Relaxed structures from a DFT study of interstitial C near the interface of Al2O3 on 4H-SiC(0001)

They can include metastable forms and reference structures, such as a clean host or a free molecule. Learned potentials proposed many of the starting structures, and made any amorphous part.

A periodic cell (Al50C76H4O81Si75, charge -1, net moment 1 μB), relaxed in r2SCAN:
286
Lattice="11.0974 0 0 -0.4268 11.0892 0 0.2194 0.2714 24.2736" pbc="T T T"
C 8.16 0.784 0.124
C 10.314 3.061 0.2
C 7.306 3.744 0.215
C 4.271 4.429 0.174
C 6.471 6.652 0.218
C 0.418 8.189 0.219
C 8.662 8.902 0.24
C 5.563 9.62 0.185
C 0.038 0.071 0.301
C 5.163 1.507 0.321
C 3.404 7.506 0.29
C 2.571 10.465 0.293
C 2.202 2.321 0.373
C 1.275 5.218 0.351
C 9.443 5.97 0.42
Si 6.472 0.255 0.803
Si 8.594 2.508 0.779
Si 5.6 3.263 0.836
Si 4.725 6.182 0.758
Si 6.878 8.396 0.781
Si 8.981 10.668 0.849
Si 0.446 1.824 0.873
Si 7.716 5.444 0.896
Si 1.684 6.997 0.866
Si 3.905 9.198 0.907
Si 0.858 9.882 0.887
Si 3.479 1.061 0.983
Si 2.624 4.042 0.988
Si 10.689 4.724 1.025
Si 9.892 7.69 0.985
C 6.46 0.287 2.728
C 8.594 2.512 2.719
C 5.596 3.261 2.748
C 4.727 6.218 2.705
C 6.897 8.431 2.711
C 3.466 1.049 2.829
C 0.485 1.792 2.772
C 2.61 4.016 2.839
C 7.724 5.466 2.785
C 1.739 6.953 2.776
C 9.869 7.696 2.841
C 3.882 9.195 2.783
C 0.908 9.912 2.78
C 9.013 10.654 2.754
C 10.712 4.73 2.864
Si 1.751 0.547 3.416
Si 9.864 1.292 3.385
Si 6.887 2.019 3.36
Si 3.907 2.78 3.43
Si 0.903 3.502 3.45
Si 8.991 4.228 3.418
Si 6.011 4.988 3.383
Si 3.039 5.748 3.411
Si 8.15 7.198 3.405
Si 5.179 7.94 3.358
Si 2.181 8.679 3.412
Si 10.293 9.429 3.414
Si 7.308 10.153 3.375
Si 4.338 10.901 3.415
Si 0.051 6.466 3.453
C 1.762 0.545 5.307
C 9.874 1.294 5.287
C 6.884 2.023 5.272
C 3.902 2.769 5.316
C 0.913 3.503 5.328
C 9.01 4.244 5.304
C 6.02 4.99 5.284
C 3.043 5.733 5.307
C 0.057 6.466 5.331
C 8.155 7.207 5.301
C 5.177 7.942 5.274
C 2.192 8.678 5.309
C 10.303 9.429 5.301
C 7.31 10.155 5.279
C 4.328 10.899 5.305
Si 6.462 0.298 5.916
Si 3.472 1.039 5.931
Si 0.486 1.776 5.934
Si 8.587 2.522 5.911
Si 5.615 3.263 5.917
Si 2.623 4.002 5.938
Si 10.723 4.738 5.939
Si 7.731 5.48 5.918
Si 4.751 6.222 5.923
Si 1.765 6.956 5.946
Si 9.867 7.704 5.927
Si 6.877 8.439 5.923
Si 3.902 9.172 5.931
Si 0.914 9.908 5.935
Si 9.019 10.655 5.909
C 6.462 0.299 7.807
C 3.477 1.037 7.817
C 0.5 1.774 7.817
C 8.594 2.53 7.791
C 5.622 3.267 7.805
C 2.629 3.995 7.823
C 10.732 4.74 7.819
C 7.745 5.486 7.798
C 4.754 6.221 7.809
C 1.768 6.947 7.83
C 9.871 7.708 7.805
C 6.875 8.441 7.818
C 3.899 9.174 7.833
C 0.922 9.898 7.822
C 9.027 10.653 7.787
Si 8.18 0.802 8.402
Si 5.186 1.543 8.43
Si 10.307 3.007 8.426
Si 7.327 3.774 8.447
Si 4.339 4.494 8.445
Si 9.45 5.988 8.443
Si 6.465 6.705 8.448
Si 8.586 8.935 8.443
Si 10.739 11.13 8.431
Si 2.212 2.271 8.463
Si 1.348 5.218 8.462
Si 3.474 7.445 8.462
Si 0.48 8.171 8.461
Si 5.6 9.668 8.483
Si 2.619 10.41 8.474
C 8.191 0.815 10.265
C 5.193 1.558 10.307
C 10.314 3.001 10.299
C 4.345 4.485 10.337
C 9.467 6.005 10.313
C 6.471 6.701 10.322
C 8.576 8.947 10.328
C 10.746 11.117 10.309
C 2.234 2.268 10.381
C 7.343 3.793 10.358
C 1.356 5.194 10.36
C 3.463 7.432 10.354
C 0.483 8.15 10.359
C 5.583 9.685 10.432
C 2.611 10.417 10.387
Si 6.498 0.368 10.897
Si 0.5 1.761 10.901
Si 8.61 2.531 10.893
Si 5.644 3.279 10.944
Si 10.719 4.737 10.938
Si 4.774 6.214 10.948
Si 9.02 10.673 10.897
Si 3.523 1.047 11.008
Si 2.652 3.993 10.983
Si 7.793 5.532 11.015
Si 1.757 6.901 10.984
Si 9.851 7.722 10.983
Si 6.87 8.415 10.998
Si 3.842 9.141 11.014
Si 0.896 9.871 10.973
H 0.513 1.703 12.374
H 4.75 6.192 12.437
O 6.721 0.752 12.509
O 10.62 4.711 12.518
O 9.099 10.771 12.53
O 8.58 2.536 12.55
O 5.647 3.231 12.6
O 8.003 5.677 12.643
O 1.791 6.815 12.642
O 6.874 8.174 12.58
O 3.49 9.091 12.645
O 0.793 9.644 12.608
O 3.706 1.097 12.688
O 2.821 4.001 12.658
O 9.687 7.905 12.652
C 5.89 10.659 13.265
Al 8.09 7.351 13.514
Al 4.153 2.915 13.644
Al 9.411 4.096 13.644
Al 3.99 10.611 13.598
Al 9.656 1.114 13.747
Al 1.904 8.416 13.704
Al 10.138 9.473 13.685
Al 7.007 2.306 13.807
Al 2.569 5.404 13.966
O 10.441 2.659 14.109
O 10.519 11.129 14.399
O 7.811 3.767 14.584
O 8.464 9.123 14.589
O 8.124 1.034 14.667
O 5.343 2.03 14.725
O 3.985 4.414 14.745
O 2.576 10.098 14.688
O 2.816 7.072 14.763
O 0.332 8.658 14.787
O 2.056 1.727 14.924
Al 6.994 10.483 14.908
O 1.297 4.58 15.008
O 9.804 5.225 15.031
Al 1.084 11.144 14.971
Al 0.749 2.856 15.102
O 7.722 6.822 15.213
O 4.953 10.57 15.485
Al 7.999 5.107 15.742
Al 0.13 5.494 16.023
Al 8.098 8.361 16.239
Al 5.054 1.152 16.278
Al 3.725 9.654 16.321
Al 4.51 4.329 16.43
Al 2.814 7.14 16.528
O 10.917 2.431 16.624
Al 0.323 8.598 16.615
O 0.95 6.89 16.682
O 7.246 9.915 16.673
O 0.515 10.721 16.657
O 6.317 4.372 16.777
O 4.451 8 16.9
O 2.222 8.885 16.937
O 4.192 2.696 17.079
O 9.658 8.473 17.114
O 3.319 11.228 17.217
O 6.465 1.255 17.323
O 8.985 5.134 17.308
O 3.28 5.493 17.257
Al 0.144 1.011 17.595
O 0.391 4.677 17.662
O 7.251 7.399 17.684
Al 6.831 2.927 17.791
Al 10.051 3.601 17.797
Al 1.767 10.452 17.972
O 8.53 2.742 18.211
Al 5.636 7.863 18.223
Al 3.324 1.968 18.418
Al 1.942 5.095 18.419
Al 8.634 6.513 18.355
Al 6.937 10.626 18.357
O 1.725 1.126 18.474
O 9.53 11.26 18.486
O 0.478 9.127 18.65
O 5.454 9.606 18.781
Al 9.755 9.22 18.922
O 2.462 3.484 19.14
O 10.674 2.561 19.216
O 6.121 3.514 19.415
O 9.732 7.361 19.429
O 8.001 9.462 19.444
O 2.614 9.984 19.43
Al 9.115 1.505 19.461
O 5.357 6.532 19.543
O 4.549 1.195 19.563
O 7.344 0.913 19.69
O 1.665 6.391 19.655
Al 4.237 10.5 19.677
O 8.136 5.526 19.753
Al 1.663 8.416 19.864
Al 1.103 2.741 20.035
Al 6.464 5.164 19.95
Al 5.935 2.057 20.463
O 3.237 8.079 20.676
Al 9.406 6.343 20.904
O 10.075 9.775 20.852
O 1.53 1.327 21.08
O 0.728 4.108 21.148
Al 4.383 6.907 21.064
O 9.63 1.214 21.241
Al 8.396 9.244 21.236
Al 1.508 5.772 21.388
O 4.451 10.288 21.436
Al 11.147 0.249 21.499
O 1.252 9.167 21.546
O 3.424 5.453 21.596
O 8.22 7.457 21.648
O 4.456 2.557 21.659
O 11.016 6.853 21.699
O 7.204 2.383 21.844
O 6.458 5.188 21.793
O 5.668 7.898 21.878
O 9.264 4.718 22.006
Al 2.946 9.333 22.047
O 7.226 10.382 21.98
Al 3.014 1.441 22.114
Al 8.241 0.964 22.373
Al 7.665 3.992 22.518
Al 5.71 9.62 22.488
Al 3.944 4.056 22.614
Al 6.863 6.825 22.557
Al -0.06 8.498 22.562
Al 10.859 4.15 22.677
O 3.46 8.053 23.146
O 9.343 9.128 23.093
O 2.743 10.966 23.053
O 0.355 0.313 23.156
O 2.599 2.813 23.176
O 1.209 5.25 23.192
H 5.36 1.775 23.501
H 9.714 6.276 23.606

A periodic cell (Al50C76H4O81Si75), relaxed in r2SCAN:
286
Lattice="11.0974 0 0 -0.4268 11.0892 0 0.2194 0.2714 24.2736" pbc="T T T"
C 8.164 0.78 0.122
C 10.314 3.06 0.212
C 7.302 3.73 0.207
C 4.269 4.421 0.171
C 6.471 6.639 0.22
C 0.425 8.188 0.208
C 5.573 9.611 0.178
C 0.043 0.071 0.294
C 5.161 1.498 0.309
C 3.416 7.495 0.269
C 8.665 8.896 0.256
C 2.574 10.459 0.279
C 2.2 2.318 0.372
C 1.28 5.215 0.368
C 9.447 5.961 0.42
Si 6.472 0.248 0.799
Si 8.594 2.503 0.784
Si 5.596 3.252 0.833
Si 4.727 6.171 0.757
Si 6.878 8.383 0.784
Si 0.446 1.822 0.878
Si 7.718 5.431 0.894
Si 1.691 6.995 0.859
Si 3.91 9.189 0.893
Si 0.86 9.879 0.88
Si 8.986 10.665 0.853
Si 3.478 1.054 0.976
Si 2.626 4.036 0.996
Si 10.692 4.72 1.041
Si 9.901 7.68 0.983
C 6.458 0.279 2.719
C 8.59 2.504 2.719
C 5.592 3.251 2.742
C 4.724 6.207 2.698
C 6.896 8.421 2.706
C 3.461 1.041 2.821
C 0.481 1.786 2.773
C 2.607 4.006 2.842
C 7.722 5.453 2.78
C 1.739 6.947 2.766
C 9.87 7.688 2.836
C 3.878 9.186 2.768
C 0.902 9.908 2.771
C 9.011 10.65 2.751
C 10.707 4.722 2.873
Si 5.174 7.929 3.347
Si 1.745 0.54 3.412
Si 9.859 1.286 3.388
Si 6.882 2.011 3.357
Si 3.903 2.771 3.428
Si 8.986 4.218 3.423
Si 6.008 4.978 3.378
Si 3.036 5.741 3.407
Si 8.15 7.185 3.397
Si 2.173 8.672 3.4
Si 10.288 9.423 3.411
Si 7.305 10.145 3.369
Si 4.333 10.893 3.404
Si 0.9 3.493 3.454
Si 0.049 6.459 3.452
C 1.751 0.538 5.302
C 9.864 1.286 5.289
C 6.876 2.013 5.268
C 3.896 2.76 5.312
C 0.904 3.492 5.331
C 9 4.23 5.308
C 6.013 4.979 5.278
C 3.036 5.724 5.301
C 0.047 6.454 5.328
C 8.152 7.191 5.287
C 5.168 7.931 5.258
C 2.174 8.668 5.291
C 10.291 9.421 5.298
C 7.303 10.146 5.27
C 4.319 10.889 5.292
Si 6.454 0.288 5.904
Si 3.462 1.03 5.919
Si 0.474 1.767 5.936
Si 8.576 2.51 5.917
Si 5.608 3.254 5.912
Si 2.614 3.994 5.933
Si 10.712 4.726 5.94
Si 7.722 5.469 5.915
Si 4.744 6.212 5.913
Si 1.754 6.946 5.935
Si 9.858 7.694 5.922
Si 6.875 8.421 5.899
Si 3.883 9.159 5.902
Si 0.901 9.9 5.927
Si 9.007 10.648 5.909
C 6.447 0.28 7.798
C 3.461 1.028 7.805
C 0.481 1.765 7.823
C 8.576 2.516 7.804
C 5.614 3.258 7.802
C 2.616 3.987 7.818
C 10.714 4.726 7.822
C 7.733 5.476 7.798
C 4.745 6.209 7.802
C 1.75 6.934 7.817
C 9.858 7.699 7.8
C 6.874 8.418 7.782
C 3.869 9.154 7.79
C 0.904 9.891 7.815
C 9.009 10.65 7.794
Si 8.159 0.791 8.419
Si 5.17 1.532 8.408
Si 10.285 2.995 8.441
Si 4.327 4.483 8.436
Si 9.435 5.979 8.441
Si 6.456 6.698 8.442
Si 3.454 7.427 8.438
Si 0.468 8.162 8.448
Si 8.573 8.929 8.434
Si 5.577 9.617 8.405
Si 2.605 10.398 8.449
Si 10.721 11.121 8.439
Si 2.194 2.263 8.452
Si 7.317 3.768 8.454
Si 1.329 5.208 8.452
C 8.145 0.8 10.317
C 5.171 1.543 10.293
C 10.28 2.986 10.324
C 4.332 4.471 10.331
C 9.452 6.001 10.31
C 6.458 6.699 10.328
C 3.435 7.406 10.332
C 0.475 8.146 10.344
C 8.562 8.948 10.318
C 5.542 9.579 10.283
C 10.726 11.109 10.325
C 2.209 2.265 10.368
C 7.331 3.799 10.371
C 1.332 5.184 10.353
C 2.601 10.408 10.365
Si 6.425 0.222 10.751
Si 0.481 1.755 10.912
Si 8.57 2.529 10.941
Si 5.64 3.268 10.927
Si 10.694 4.733 10.937
Si 4.759 6.206 10.936
Si 3.831 9.113 10.949
Si 8.998 10.67 10.936
Si 3.492 1.048 10.982
Si 2.632 3.99 10.959
Si 7.779 5.556 11.035
Si 1.737 6.891 10.965
Si 9.845 7.724 10.964
Si 6.859 8.417 10.97
Si 0.892 9.863 10.959
H 0.523 1.706 12.383
H 4.728 6.195 12.427
O 10.615 4.743 12.522
O 8.537 2.594 12.609
O 5.644 3.252 12.595
O 2.795 4.026 12.643
O 1.804 6.821 12.633
O 9.723 7.933 12.614
O 6.872 8.374 12.582
O 3.577 9.107 12.609
O 0.848 9.643 12.601
O 9.068 10.809 12.571
C 5.635 11.192 12.555
O 3.656 1.129 12.668
O 7.96 5.799 12.65
O 6.751 0.865 13.255
Al 8.09 7.5 13.543
Al 3.999 10.647 13.51
Al 4.102 3.04 13.603
Al 9.457 4.132 13.683
Al 1.936 8.431 13.68
Al 10.188 9.46 13.703
Al 9.659 1.104 13.835
Al 6.988 2.531 13.873
Al 2.543 5.471 13.934
O 10.463 2.679 14.131
O 10.571 11.141 14.39
O 7.825 3.895 14.624
O 8.682 8.991 14.61
O 3.954 4.529 14.727
O 2.831 7.125 14.745
O 2.663 10.127 14.655
O 5.211 2.234 14.76
O 0.431 8.71 14.801
O 8.265 1.196 14.942
O 2.105 1.726 14.972
O 1.304 4.601 15.005
O 9.823 5.315 15.047
Al 1.124 11.132 14.961
Al 0.783 2.86 15.12
O 7.635 6.897 15.234
O 5.073 10.645 15.244
Al 8.026 5.245 15.739
Al 7.162 0.205 15.824
Al 0.166 5.539 16.02
Al 4.759 1.397 16.235
Al 8.142 8.451 16.221
Al 3.82 9.679 16.177
Al 4.469 4.426 16.418
Al 2.844 7.201 16.507
O 10.962 2.429 16.646
Al 0.362 8.638 16.631
O 0.991 6.925 16.7
O 0.562 10.716 16.657
O 6.251 4.443 16.789
O 4.535 8.053 16.827
O 2.309 8.925 16.904
O 7.336 10.041 16.91
O 6.394 1.425 16.962
O 4.056 2.814 17.14
O 3.412 11.198 17.087
O 9.69 8.491 17.168
O 8.942 5.136 17.321
O 3.277 5.576 17.281
Al 0.202 0.998 17.609
Al 6.845 3.002 17.711
O 0.375 4.718 17.661
O 7.286 7.475 17.715
Al 10.048 3.608 17.77
Al 1.876 10.482 17.918
O 8.527 2.696 18.134
Al 5.628 7.804 18.214
O 1.811 1.149 18.424
Al 1.911 5.192 18.428
Al 8.652 6.537 18.369
Al 3.292 2.127 18.561
O 0.567 9.105 18.64
O 9.622 11.238 18.556
Al 7.105 10.34 18.694
O 5.522 9.511 18.893
Al 9.884 9.124 19
O 10.652 2.602 19.221
O 2.408 3.579 19.214
Al 9.132 1.493 19.417
O 6.154 3.485 19.377
O 9.825 7.282 19.444
O 2.663 10.048 19.409
O 4.597 1.207 19.494
O 5.357 6.484 19.52
O 7.364 0.835 19.575
O 8.16 9.312 19.621
O 1.693 6.456 19.696
Al 4.292 10.493 19.691
O 8.135 5.539 19.756
Al 1.77 8.427 19.843
Al 6.475 5.141 19.94
Al 1.039 2.831 20.093
Al 5.918 2.064 20.458
O 3.388 8.154 20.59
Al 9.43 6.297 20.926
O 10.193 9.729 20.94
O 1.515 1.372 21.056
Al 4.418 6.907 21.065
O 9.614 1.193 21.213
O 0.679 4.175 21.172
Al 1.5 5.811 21.429
Al 8.512 9.193 21.411
Al 11.147 0.282 21.493
O 1.356 9.069 21.531
O 4.513 10.343 21.451
O 4.426 2.565 21.615
O 3.419 5.481 21.603
O 11.015 6.837 21.746
O 8.279 7.403 21.719
O 7.2 2.347 21.8
O 6.448 5.158 21.78
O 5.726 7.891 21.858
O 9.247 4.688 22.007
Al 3.019 9.339 22.035
O 7.271 10.369 21.977
Al 2.989 1.445 22.122
Al 8.255 0.953 22.384
Al 7.654 3.964 22.515
Al -0.009 8.513 22.541
Al 5.754 9.607 22.488
Al 3.932 4.069 22.612
Al 6.879 6.791 22.568
Al 10.842 4.185 22.718
O 2.74 10.96 23.031
O 0.374 0.339 23.145
O 3.509 8.036 23.113
O 9.368 9.145 23.116
O 2.597 2.818 23.174
O 1.226 5.241 23.213
H 5.356 1.762 23.489
H 9.72 6.278 23.606

A periodic cell (Al50C76H4O81Si75), relaxed in r2SCAN:
286
Lattice="11.0974 0 0 -0.4268 11.0892 0 0.2194 0.2714 24.2736" pbc="T T T"
C 8.164 0.78 0.125
C 10.312 3.056 0.214
C 7.304 3.732 0.216
C 4.269 4.419 0.172
C 6.469 6.639 0.227
C 0.422 8.189 0.203
C 5.569 9.611 0.181
C 0.04 0.07 0.294
C 5.162 1.498 0.311
C 3.412 7.488 0.268
C 8.659 8.895 0.267
C 2.569 10.456 0.289
C 2.199 2.315 0.372
C 1.274 5.212 0.36
C 9.446 5.962 0.421
Si 6.472 0.248 0.802
Si 8.593 2.502 0.788
Si 5.597 3.253 0.836
Si 4.726 6.169 0.762
Si 6.875 8.383 0.79
Si 0.445 1.82 0.878
Si 7.718 5.434 0.9
Si 1.686 6.993 0.856
Si 3.908 9.186 0.894
Si 0.856 9.878 0.884
Si 8.984 10.666 0.857
Si 3.479 1.053 0.978
Si 2.624 4.036 0.991
Si 10.69 4.72 1.038
Si 9.9 7.68 0.985
C 6.461 0.281 2.721
C 8.593 2.506 2.721
C 5.596 3.253 2.744
C 4.728 6.21 2.7
C 6.898 8.424 2.71
C 3.466 1.043 2.821
C 0.485 1.788 2.772
C 2.611 4.01 2.837
C 7.726 5.457 2.785
C 1.742 6.95 2.764
C 9.874 7.691 2.838
C 3.881 9.186 2.768
C 0.905 9.909 2.773
C 9.014 10.652 2.754
C 10.711 4.725 2.871
Si 1.75 0.543 3.41
Si 9.863 1.288 3.388
Si 6.886 2.013 3.359
Si 3.907 2.775 3.425
Si 0.905 3.497 3.449
Si 8.991 4.22 3.424
Si 6.012 4.981 3.38
Si 3.041 5.744 3.405
Si 8.153 7.19 3.401
Si 5.179 7.932 3.352
Si 2.18 8.675 3.402
Si 10.292 9.426 3.413
Si 7.309 10.148 3.373
Si 4.338 10.894 3.405
Si 0.054 6.462 3.451
C 1.762 0.545 5.298
C 9.872 1.29 5.287
C 6.883 2.018 5.269
C 3.903 2.766 5.307
C 0.914 3.499 5.323
C 9.008 4.234 5.309
C 6.02 4.985 5.279
C 3.047 5.73 5.298
C 0.06 6.46 5.326
C 8.159 7.2 5.292
C 5.179 7.937 5.264
C 2.192 8.675 5.295
C 10.3 9.428 5.299
C 7.31 10.151 5.274
C 4.328 10.894 5.293
Si 6.461 0.293 5.909
Si 3.473 1.038 5.918
Si 0.484 1.774 5.926
Si 8.583 2.511 5.917
Si 5.614 3.258 5.91
Si 2.624 4.001 5.928
Si 10.724 4.731 5.933
Si 7.73 5.476 5.912
Si 4.754 6.219 5.916
Si 1.77 6.953 5.934
Si 9.869 7.7 5.917
Si 6.881 8.431 5.912
Si 3.903 9.167 5.915
Si 0.914 9.908 5.92
Si 9.014 10.655 5.911
C 6.456 0.29 7.798
C 3.478 1.042 7.801
C 0.495 1.776 7.807
C 8.585 2.515 7.804
C 5.62 3.264 7.797
C 2.629 3.999 7.813
C 10.732 4.731 7.813
C 7.745 5.483 7.792
C 4.761 6.221 7.808
C 1.776 6.945 7.816
C 9.877 7.704 7.792
C 6.884 8.432 7.801
C 3.905 9.17 7.812
C 0.925 9.902 7.803
C 9.017 10.658 7.795
Si 8.15 0.789 8.433
Si 5.19 1.536 8.424
Si 2.207 2.275 8.44
Si 10.298 3 8.427
Si 7.323 3.772 8.436
Si 4.34 4.493 8.433
Si 1.346 5.222 8.449
Si 9.454 5.981 8.422
Si 6.472 6.707 8.447
Si 0.491 8.171 8.429
Si 8.591 8.93 8.429
Si 2.63 10.412 8.441
Si 10.738 11.133 8.414
Si 3.479 7.448 8.45
Si 5.611 9.655 8.461
C 8.129 0.789 10.33
C 5.194 1.549 10.298
C 10.29 2.99 10.308
C 7.334 3.794 10.342
C 4.343 4.489 10.327
C 9.476 5.997 10.287
C 6.486 6.701 10.337
C 0.507 8.16 10.319
C 8.595 8.942 10.31
C 2.636 10.426 10.349
C 10.749 11.122 10.292
C 2.217 2.284 10.351
C 1.35 5.21 10.354
C 3.475 7.444 10.352
C 5.607 9.642 10.376
Si 0.495 1.765 10.894
Si 8.571 2.515 10.889
Si 5.637 3.269 10.914
Si 2.642 4.008 10.947
Si 10.714 4.731 10.929
Si 4.782 6.216 10.943
Si 9.884 7.714 10.925
Si 0.931 9.885 10.893
Si 9.016 10.673 10.879
Si 6.417 0.287 10.987
Si 3.506 1.073 10.963
Si 7.807 5.523 10.986
Si 1.773 6.921 10.964
Si 6.907 8.413 11.005
Si 3.894 9.163 10.969
H 0.53 1.713 12.366
H 4.755 6.193 12.434
O 8.455 2.511 12.544
O 10.616 4.703 12.513
O 0.903 9.686 12.544
O 9.126 10.791 12.508
O 6.18 0.297 12.611
O 3.646 1.169 12.642
O 5.624 3.228 12.581
O 2.788 4.038 12.629
O 8.047 5.652 12.624
O 1.859 6.888 12.631
O 9.809 7.867 12.582
O 7 8.239 12.609
O 3.746 9.259 12.628
Al 8.201 7.279 13.489
Al 10.376 9.544 13.5
Al 4.243 10.854 13.485
Al 4.031 2.951 13.575
Al 9.377 4.129 13.63
Al 2.045 8.507 13.692
Al 9.565 1.103 13.753
Al 6.909 2.469 13.799
Al 2.568 5.464 13.932
O 10.364 2.663 14.103
O 10.553 11.184 14.344
O 8.85 9.019 14.369
O 7.975 1.234 14.623
O 5.179 2.051 14.638
O 7.75 3.87 14.561
O 2.696 10.186 14.605
O 3.958 4.46 14.72
O 2.885 7.133 14.741
O 0.458 8.776 14.743
O 2.07 1.77 14.894
C 7.8 9.532 14.919
Al 1.126 11.163 14.926
O 1.289 4.601 14.965
O 9.8 5.232 15.041
Al 0.716 2.861 15.055
O 7.741 6.826 15.218
O 5.093 10.612 15.19
Al 7.995 5.147 15.744
Al 6.849 11.102 15.694
Al 0.149 5.519 15.989
Al 3.806 9.675 16.107
Al 4.858 1.335 16.22
Al 4.473 4.408 16.408
Al 7.842 8.306 16.411
Al 2.815 7.207 16.501
O 10.934 2.415 16.612
O 0.945 6.938 16.623
Al 0.29 8.643 16.582
O 0.541 10.736 16.624
O 6.271 4.422 16.763
O 2.278 8.932 16.844
O 6.475 1.412 16.895
O 4.505 8.061 16.877
O 4.113 2.776 17.102
O 9.57 8.469 17.112
O 7.267 10.098 17.144
O 3.446 11.174 17.067
O 8.927 5.093 17.326
O 3.261 5.565 17.258
Al 0.206 1.012 17.619
O 0.377 4.711 17.638
Al 6.853 2.958 17.698
Al 10.054 3.589 17.758
O 7.165 7.354 17.796
Al 1.874 10.47 17.857
O 8.537 2.678 18.16
Al 5.521 7.788 18.318
O 1.837 1.14 18.386
Al 1.912 5.163 18.42
Al 8.619 6.468 18.39
Al 3.318 2.107 18.521
O 0.513 9.065 18.586
O 9.656 11.216 18.586
Al 7.017 10.353 18.838
Al 9.824 9.13 18.957
O 5.469 9.465 19.025
O 10.692 2.563 19.185
O 2.426 3.558 19.19
Al 9.143 1.476 19.422
O 6.137 3.469 19.365
O 9.778 7.268 19.427
O 2.609 10.02 19.371
O 4.585 1.186 19.497
O 7.335 0.866 19.648
O 5.292 6.451 19.582
O 1.676 6.435 19.677
O 8.131 9.303 19.662
Al 4.218 10.479 19.717
O 8.104 5.503 19.785
Al 1.722 8.422 19.827
Al 6.436 5.118 19.965
Al 1.063 2.809 20.084
Al 5.926 2.049 20.459
O 3.344 8.146 20.597
Al 9.414 6.292 20.93
O 1.525 1.35 21.047
O 10.178 9.714 20.956
Al 4.371 6.913 21.128
O 9.617 1.195 21.212
O 0.677 4.151 21.162
Al 1.483 5.797 21.419
Al 8.502 9.185 21.434
Al 11.147 0.267 21.488
O 1.331 9.088 21.522
O 4.466 10.342 21.475
O 4.426 2.553 21.618
O 3.389 5.466 21.62
O 11.009 6.841 21.725
O 8.268 7.392 21.732
O 7.195 2.357 21.821
O 6.43 5.149 21.804
O 5.71 7.895 21.873
O 9.249 4.684 22.013
O 7.255 10.373 21.983
Al 2.991 1.435 22.124
Al 2.985 9.328 22.052
Al 8.252 0.959 22.385
Al 7.652 3.966 22.527
Al -0.028 8.518 22.531
Al 5.736 9.615 22.491
Al 3.932 4.056 22.616
Al 6.864 6.789 22.576
Al 10.84 4.164 22.714
O 2.712 10.953 23.045
O 0.357 0.345 23.144
O 3.49 8.005 23.104
O 9.354 9.141 23.127
O 2.592 2.812 23.171
O 1.203 5.24 23.207
H 5.36 1.764 23.49
H 9.718 6.278 23.608
